| compound | space group | system | functional | remark | result |
|---|---|---|---|---|---|
| dissociative attachment process e + Mo(SiH3)F5 → F + Mo(SiH3)F4⁻ in the gas phase | - | - | PBE0-D3(BJ)//ωB97X-D3(BJ) | not checked against measurements | thermodynamic threshold energy at 0 K 0.24 eV |
| B at the Σ11 (332)[1-10] symmetric tilt grain boundary in bcc Mo | - | one solute atom per 0.93 nm² | DFT (r2SCAN) | not checked against measurements | interstitial-solute surface segregation energy, bulk Mo reference, as-cleaved solute position (negative for favorable segregation) -1.99 eV |
| surface-bound Ta(CH3)Cl2 on silicon-terminated TaSi2(10-12) | - | - | rev-vdW-DF2 | this method missed its lab check; the surface itself rearranges | formation energy relative to Ta(s), CH4(g), HCl(g) and H2(g) -2.54 eV |
| wurtzite GaN | P6_3mc, no. 186 | complex of a B-for-Ga substitution and an O-for-N substitution, charge +1, atom: B with 3 N at 1.53 to 1.54 Å, part of the defect | r²SCAN ΔSCF | such values missed their lab check, which had only other elements | B 1s core-level shift with respect to B_Ga in the 0 charge state 0.44 eV; initial-state contribution to the B 1s core-level shift relative to substitutional B on the Ga site in charge state 0 0.37 eV; final-state relaxation contribution to the B 1s BE shift (reference: B on the Ga sublattice at charge 0) 0.07 eV |
| one adsorbed Mo atom on the bare (100) surface of TiN | - | unreacted on the surface | RPBE | the same calculation in r2SCAN+rVV10 missed its lab check | −E_ads, relative to the free atom (positive for stable adsorption) 1.69 eV |
| amorphous InGaZnO4 (cooled at 3 K/ps) | - | Zn atom (bonded to 4 O; 2.55 Å from the defect) at an O vacancy holding one H (charge +1; as H on metal; the missing O was bonded to 3 Ga; nearest metals Ga at 1.6 Å, Ga at 2.1 Å, Ga at 2.7 Å, Ga at 2.8 Å and In at 3.3 Å) | DFT (r2SCAN) | such values missed their lab check; a learned potential made the glass; includes a lasting rearrangement of the glass | QCC C_Q for Zn-67 -17.5 MHz; EFG tensor asymmetry 0.69 |
| a-InGaO (In:Ga = 1:2) | - | O atom (bonded to 3 Ga; 2.55 Å from the defect) at an O vacancy (charge +2; the missing O was bonded to 2 In and 2 Ga; nearest metals In at 2.1 Å, Ga at 2.4 Å, Ga at 2.5 Å, In at 2.5 Å and Ga at 3.6 Å) | DFT (r2SCAN) | such values missed their lab check; a learned potential made the glass | NQCC C_Q for ¹⁷O 4.16 MHz; EFG tensor asymmetry 0.46 |
| a-Si3N4 with 4.3 NH2/nm² and 4.3 NH/nm² | - | reaction N-H* + SiH2(NEt2)2 → N-SiH2(NEt2)* + HNEt2 (SiH2(NEt2)2 = bis(diethylamino)silane), 2.33 nm² supercell | HSE06-D3(BJ)//r²SCAN+rVV10 | r2SCAN+rVV10 missed its lab check on barriers; its edge-sharing tetrahedra may be unusually reactive; one patch of a glass that a learned potential made; the slab has a lower form | energy barrier with respect to the adsorbed state 1.34 eV; TS energy relative to separated reactants 0.33 eV |
| fluorinated monoclinic HfO2(-111), with 18.3 F per nm² | - | top Hf atom (originally bonded to already come out onto the surface, 6.3 Å from its site, and has 6 F) carrying 3 NH2 (the surface has 3 F fewer), in a rebuilt form of the surface, 1.31 nm² cell | r²SCAN+rVV10 | the surface has many rebuilt forms, and lower ones may exist; the surface is metastable, as it has a lower form | QTAIM charge of the Hf atom 2.70 e; total net charge on the ligands (Bader) -1.67 e; outward displacement Δz of the hafnium atom -0.69 Å; d_min(Hf–surface) 2.21 Å; residual coordination number of the Hf atom to the surface 1 |
| neutral Mn atom interacting with a second neutral Mn atom in vacuum | - | lowest electronic state identified | scalar-relativistic r²SCAN | - | splitting between the two lowest-energy electron configurations found (R = 1.5 Å) 0.54 eV; splitting between the two lowest-energy electron configurations found (R = 1.6 Å) 0.12 eV; splitting between the two lowest-energy electron configurations found (R = 1.8 Å) 0.09 eV; splitting between the two lowest-energy electron configurations found (R = 2 Å) 0.12 eV; splitting between the two lowest-energy electron configurations found (R = 2.2 Å) 0.33 eV; splitting between the two lowest-energy electron configurations found (R = 2.4 Å) 0.30 eV |
| Σ3 (111)[1-10] symmetric tilt grain boundary in fluorite NiSi2 | - | - | DFT (r2SCAN) | - | largest cavity radius, center to nearest nucleus 2.51 Å |
| wurtzite AlN | - | Cl interstitial | DD-RSH-CAM | a lower state may be missing; not converged with the cell's size; this method missed its lab check | charge-state transition level (-/+) referenced to the VBM 3.70 eV; charge-state transition level (-/+) under the CBM 2.69 eV |